Simulation summary

r²SCAN gives tetragonal La2Zr2O5Se2 (I4/mmm, no. 139) (evaluated at temperature T = 300 K) an ω at 50% κ_ph accumulation of 61 cm-1 and an ω at 90% κ_ph accumulation of 238 cm-1.
r²SCAN gives cubic CuInCr4S8 (F-43m, no. 216) (evaluated at temperature T = 300 K) an ω at 50% κ_ph accumulation of 42 cm-1 and an ω at 90% κ_ph accumulation of 146 cm-1.
r2SCAN+U+rVV10 predicts that triclinic VBr3 (P-1, no. 2) (evaluated at temperature T = 300 K) has an ω at 50% κ_ph accumulation of 38 cm-1 and an ω at 90% κ_ph accumulation of 100 cm-1.
r2SCAN+U gives Sr2NiSbO6 (I4/m) (at 300 K) an ω at 50% κ_ph accumulation of 73 cm-1 and an ω at 90% κ_ph accumulation of 258 cm-1.
r2SCAN+rVV10 predicts that tetragonal Ba2ZrTe2S2 (I4/mmm, no. 139) (evaluated at temperature T = 600 K) has an ω at 50% κ_ph accumulation of 54 cm-1 and an ω at 90% κ_ph accumulation of 185 cm-1.
r2SCAN+U predicts that tetragonal MnGa2O4 (I-4, no. 82) (evaluated at temperature T = 600 K) has an ω at 50% κ_ph accumulation of 64 cm-1 and an ω at 90% κ_ph accumulation of 143 cm-1.
r²SCAN gives Ba2SnS3F2 (Pnma) (at 300 K) an ω at 50% κ_ph accumulation of 37 cm-1 and an ω at 90% κ_ph accumulation of 92 cm-1.
r²SCAN gives LBO (LiB3O5) (evaluated at temperature T = 600 K) an ω at 50% κ_ph accumulation of 78 cm-1 and an ω at 90% κ_ph accumulation of 589 cm-1.